Calculated properties

tetragonal mercuric sulfide (HgS) (P42/mnm, #136), (110) facet, thickness t = 12.7 Å by PBEsol → ionization potential (IP) 5.59 eV; vs expt.: HgS (phase not stated): ionisation energy 5.9 eV (photoelectric threshold)
Ga2Al2PSb2As (Pmm2) by PET-OMat-S (machine-learned potential) → Hill shear modulus 33.66 GPa, Young's modulus E in the Hill approximation 84.11 GPa, highest phonon frequency at q = 0 for the cell used in the calculation 380.7 cm^-1, ΔE_mix vs. Pmm2 Ga2Al2PAs3 and Pmm2 Ga2Al2PSb3 24.26 meV/atom, ν (Hill average) 0.250, Vickers hardness HV from an empirical formula 5.082 GPa
Sr2Pt3Sn (R-3m), Na substituting for Sr, 1 in 8 by mTASK → average DOS within approximately ±0.4 eV of the Fermi level 0.364 states/eV per atom
rhombohedral NiSeS (R-3m, #166), 2D form, 1 monolayer by r2SCAN+rVV10 → work function 5.11 eV